* carbon (C) (Fd-3m, #227), pair made of substitutional Ge and a C self-interstitial (Ge_C–C_i), charge state -2: r²SCAN (remark: such values missed their lab check; one k-point can split like atoms by about 0.3 eV) initial-state C 1s binding-energy shift from the perfect crystal (one atom 2.6 Å from the defect's centre) -2.79 eV, initial-state C 1s binding-energy shift from the perfect crystal (one atom 2.9 Å from the defect's centre) -2.93 eV, initial-state C 1s binding-energy shift from the perfect crystal (mean over 2 atoms 3.0 Å from the defect's centre) -1.65 eV, initial-state C 1s binding-energy shift from the perfect crystal (mean over 2 atoms 3.1 Å from the defect's centre) -1.73 eV
* 4H-silicon carbide, pair made of an Al-on-Si substitution and a Cl-on-C substitution (Al_Si–Cl_C), 4H, charge +2, sites Si[4 C, 1.88–1.89 Å] and C[4 Si, 1.89 Å]: r²SCAN (remark: such values missed their lab check) initial-state C 1s binding-energy shift from the perfect crystal (mean over 3 atoms 2.3 Å from the defect's centre) 0.12 eV, initial-state Si 2p binding-energy shift from the perfect crystal (mean over 3 atoms 2.9 Å from the defect's centre) 1.70 eV, initial-state C 1s binding-energy shift from the perfect crystal (mean over 5 atoms 3.3 Å from the defect's centre) 1.03 eV, initial-state Si 2p binding-energy shift from the perfect crystal (mean over 3 atoms 3.7 Å from the defect's centre) 0.53 eV, initial-state C 1s binding-energy shift from the perfect crystal (one atom 3.7 Å from the defect's centre) 0.90 eV, initial-state C 1s binding-energy shift from the perfect crystal (mean over 3 atoms 4.2 Å from the defect's centre) 1.08 eV